DFT results

When single Rh atom on suspended 1H-MoS2 monolayer with a 21.8° 5-7 tilt grain boundary having Mo-Mo bonds is calculated with r2SCAN+rVV10 (remark: this method missed its lab check), the binding strength at the deepest site, measured from the isolated atom (positive if bound) is 5.15 eV, the transition-state energy for penetration relative to the free atom is -3.67 eV, the formation energy at the most stable site, referenced to bulk Rh is 0.64 eV, the saddle-point energy for Rh permeation through the sheet, relative to bulk Rh is 2.12 eV, the energy at the most stable site relative to an adatom on the pristine sheet is -2.16 eV and the ΔETS for passing through the sheet (ref. adatom on pristine sheet) is -0.69 eV.

We ran HSE06+rVV10 on r2SCAN+rVV10 geometries on single Sb atom on freestanding monolayer 1H-MoS2 with a top-and-bottom S pair both substituted by O (remark: the same calculation in r2SCAN+rVV10 missed its lab check) and found that its binding strength at the deepest site, measured from the isolated atom (positive if bound) is 0.38 eV and its energy at the most stable site relative to an adatom on the pristine sheet is -0.07 eV.

When the substitutional-interstitial W-H pair (W on the Cu site) in copper (Fm-3m) (108-site supercell) is calculated with RPBE on rescaled r2SCAN geometries (remark: not checked against measurements), the E_bind for the most energetically favourable geometry found (positive if bound) is 0.198 eV.

When one Na atom on free-standing pristine monolayer 1T-ZrS2 is calculated with RPBE on r2SCAN+rVV10 geometries (remark: the same calculation in r2SCAN+rVV10 missed its lab check), the binding strength at the deepest site, measured from the isolated atom (positive if bound) is 2.24 eV.